Computed values

[DFT-PBE] orthorhombic Cd₃MgS₂Se₂ (space group No. 35), 1 + 1 superlattice: mean distance from Se to its 4 nearest neighbours = 2.646 Å
[DFT (r2SCAN)] monoclinic Cd₂Pb₂SSe₂Te (space group No. 7), 2 + 2 superlattice: energy of formation = -0.6 eV per atom
[PET-OMat-S+D3(BJ) (machine-learned potential)] HfSe2, sheet, two layers, parallel, Se over Hf: binding energy of the two layers = 0.361 J/m²
[PET-OMat-S (machine-learned potential)] tetragonal CoRh (space group No. 123), 3 + 3 superlattice: energy of formation = 0.0 eV per atom
[SCAN] monoclinic Al₂As₂Sc₂TaV (space group No. 6), 1 + 1 superlattice: density of states within about 0.4 eV of the Fermi level = 0.399 states/eV per atom
[DFT-PBEsol] tetragonal YNbO₄ (yttrium niobate) (space group No. 119): hole mass (harmonic mean over directions) = 2.800 m_e
[PBE0@PBE] YInOSe (space group Pmm2): calculated band gap = 1.3 eV
[DFT-PBE] monoclinic S₃Si₂Te (space group No. 5): hole mass (harmonic mean over directions) = 1.903 m_e
[DFT (LDA)] tetragonal CdO₂Zn (space group No. 115): energy of formation = -1.4 eV per atom
[EAM (force field)] FePdNiPt (space group P4/mmm), 1 + 1 superlattice: bulk modulus = 180 GPa
[DFT (LDA)] tetragonal GePt₂SiTi₂ (space group No. 115), 1 + 1 superlattice: density = 9.749 g/cm³, mean distance to the nearest neighbour = 2.524 Å, lattice constant a = 4.132 Å, lattice constant c = 5.851 Å, mean distance from Ge to its 4 nearest neighbours = 2.555 Å, mean distance from Si to its 4 nearest neighbours = 2.509 Å
[SevenNet-l3i5+D3(BJ) (machine-learned potential)] rhombohedral Cd₂SSe₂TeZn₂ (space group No. 160), 2 + 2 superlattice: energy of formation = -0.5 eV per atom